First-principles data

According to DFT-PBEsol, RbNaHg<sub>2</sub>Br<sub>6</sub>(11-20) (space group R-3, rhombohedral) (d<sub>slab</sub> = 3.6 Å) has a ⟨d<sub>NN</sub>⟩ of 2.632 Å, a slab thickness between the outermost nuclei of 2.580 Å and a minimum interatomic distance of 2.461 Å. At the DFT-HSE06 level, a (001) slab of lutetium(III) telluride (Lu<sub>2</sub>Te<sub>3</sub>) (space group Fddd, orthorhombic) (d<sub>slab</sub> = 6.3 Å) shows a ⟨d<sub>NN</sub>⟩ of 2.930 Å, a slab thickness between the outermost nuclei of 4.341 Å and a minimum interatomic distance of 2.891 Å. At the DFT-PBEsol level, a slab model of the (10-11) surface of LaCu<sub>2</sub>P<sub>2</sub> (thickness ≈ 12 Å, indices referred to the ordered cell, Zr substituted for the outermost La) shows a ⟨d<sub>NN</sub>⟩ of 2.400 Å, a thickness between the outermost atoms of 8.951 Å and a nearest-neighbor distance between a substituted site and the rest of the film of 2.567 Å. At the DFT-r2SCAN level, the (110) surface of CuAlGe (space group F-43m) (10.1 Å film) shows a ⟨d<sub>NN</sub>⟩ of 2.464 Å, a slab thickness between the outermost nuclei of 8.343 Å and a minimum interatomic distance of 2.409 Å. At the DFT-PBEsol level, a (001) film of Ba4InO (about 9 Å thick (on the ordered crystal's own axes), with Pb for the outermost Ba) shows a ⟨d<sub>NN</sub>⟩ of 2.630 Å, a thickness between the outermost atoms of 7.373 Å and a nearest-neighbor distance between a substituted site and the rest of the film of 3.056 Å. At the rev-vdW-DF2 level, a sheet of PuOI (space group P4/nmm) (2 layers) shows a ⟨d<sub>NN</sub>⟩ of 2.657 Å, a thickness between the outermost atoms of 15.18 Å and an average interlayer distance d of 9.143 Å. At the DFT-r2SCAN level, YVN<sub>2</sub>(11-20) (space group P6<sub>3</sub>/mmc, hexagonal) (d<sub>slab</sub> = 4.6 Å) shows a ⟨d<sub>NN</sub>⟩ of 1.936 Å, a slab thickness between the outermost nuclei of 3.553 Å and a minimum interatomic distance of 1.768 Å. At the DFT-HSE06 level, the (111) thallium chloroplatinate surface (space group Fm-3m) (5.6 Å thick) shows a ⟨d<sub>NN</sub>⟩ of 2.528 Å, a slab thickness between the outermost nuclei of 2.664 Å and a minimum interatomic distance of 2.322 Å.